* monoclinic AsSb3Se6 [Cm, no. 8]: PBE+D3(BJ) volume per atom 25.2 A^3/atom
* rhombohedral RbBe2BO3F2 [R32, no. 155], V_F^{0}, supercell size: 36 atoms, reference: pure elements: PBE E_form 6.66 eV
* (010) β-FeB surface [Pnma, no. 62], 5.9 Å thin film: CHGNet 0.3.0 (machine-learned potential) surface energy σ 1.68 J m⁻²
* monoclinic LiPbOI [C2/m, no. 12]: HSE06@PBE calculated minimum direct band gap 3.332 eV
* (100) orthorhombic intermetallic NbMo2 surface [Fmmm, no. 69], 6.3 Å thin film: RPBE work function Φ 3.01 eV
* magnesium zinc oxide MgZnO2, (001)-oriented film, ~11 Å thick: PBEsol unit-cell edge length a 4.236 Å, mean NN distance 2.105 Å, thickness t measured between outermost atomic centres 8.618 Å
* hexagonal molybdenum selenide MoSe2 [P63/mmc, no. 194], Bi_Mo, doped at 1 in 8, biaxially strained by -3% in the (0001) plane: HSEsol (remark: doubtful: the moment doesn't fit the electron count, so bands are partly filled on this k-mesh) calculated E_LUMO − E_HOMO 0.000 eV, cell spin magnetic moment 2.5 μB, maximum local spin moment 0.231 μB
* rhombohedral intermetallic IrAl3 [R-3m, no. 166]: r2SCAN (remark: doubtful) mean Fermi velocity ⟨v_F⟩ 6.729 10⁵ m/s